Calculated properties

crystal & case & method & remark & result \\
\hline
SiCl3CH2CHCH2* -> SiCl2CH2CHCH2* + Cl* on δ-Ni2Si(100) with Ni termination, in the b < a < c setting & - & optB88-vdW//rev-vdW-DF2 & the same calculation in rev-vdW-DF2 missed its lab check & activation energy from the adsorbed reactant 0.39 eV; saddle-point energy with respect to the gaseous reactant -1.37 eV \\
α-Al2O3 & substitutional antimony on the aluminum site, total magnetic moment 0 μB for q = +2 and 1 μB for q = +1 & r²SCAN & one charge is never the lowest (negative U); such energies were too low in their lab check & vertical photoluminescence energy for electron capture at charge +2 1.72 eV; Franck-Condon photoionization energy for electron release from charge +1 5.43 eV; Eem^vert (h⁺ capture, initial q = +1) 1.72 eV; vertical optical ionization energy, hole to the valence band, initial charge state +2 5.43 eV \\
SiCH3(a) + H(a) → CH4(a) + Si(a) on Mo(110) & - & r2SCAN+rVV10//rev-vdW-DF2 & the same calculation in rev-vdW-DF2 missed its lab check; only an estimate, as no saddle converged & ΔE‡ from the separately adsorbed reactants 1.57 eV \\
otherwise adsorbate-free GaAs(110) surface & reaction AsH3(g) + CH3* → AsH2* + CH4(g) (exchange with a surface group; the molecule's H atom bonds to the surface group's C atom, and the rest of the molecule stays on the surface) at a surface Ga atom, H adsorbed on a neighbouring As atom, 1.35 nm² slab cell & HSE06-D3(BJ)//r2SCAN+rVV10 & not checked against measurements & binding energy before reaction (negative if bound) -0.93 eV; ΔE_rxn from the separated reactants to the separated products -0.70 eV; energy change from separated reactants to products still adsorbed on the surface -0.95 eV; desorption energy of the gaseous product 0.25 eV \\